Calculated properties

* Tl₅InS₄ (space group C2/m), sheet, 2-layer stack: HSE06 electron affinity 3.68 eV
* UB₂O₆ (uranyl metaborate) (space group C2), sheet, 3-layer stack: HSE06+D3(BJ) electron affinity 4.56 eV
* MgPbSnSe₃(112̄0) (space group P3m1), 6.2 Å thick: LDA electron affinity 4.41 eV
* La₃PAs₂(100) (space group Immm), 8.6 Å thick: WC electron affinity 3.07 eV
* SiS (silicon monosulfide), sheet: LDA electron affinity 4.75 eV
* In₃Al₂N₂P₃(100) (space group Imm2), 5.6 Å thick: HSE06 electron affinity 4.26 eV
* Hf₂TiS₅Se, sheet: TASK electron affinity 5.35 eV
* MgLaNO(100) (space group Pca2₁), 14.2 Å thick: HSE06 electron affinity 1.44 eV
* AgGaOS(001) (space group P2₁/c), 11.6 Å thick: PBEsol electron affinity 4.58 eV
* β-tellurium monoiodide, sheet, 1 ML: LDA electron affinity 4.89 eV
* Sc₂Te₃ (scandium(III) telluride) (space group Immm), (010) facet, 8.7 Å thick: PBEsol electron affinity 4.53 eV
* ordered GaSe₀.₅S₀.₅, neutral S_{Ga} center (next to 1 Ga, 2 S and 1 Se) in a sheet, simulation box of 32 atoms: HSE06 (remark: doubtful) electron affinity 4.95 eV
* InTiF₅(010) (space group Imm2), 13.4 Å thick: PBEsol electron affinity 5.47 eV
* HgAsP(112̄0) (space group R3m), 5.2 Å thick: optB88-vdW electron affinity 3.98 eV
* Sr₃CoC₃N₃(0001) (space group P6₃/m), 5.3 Å thick: N12-SX electron affinity 1.43 eV
* CdZn2Se2Te (space group P3m1), (11-20) surface, 4.2 Å film: rev-vdW-DF2 electron affinity 3.42 eV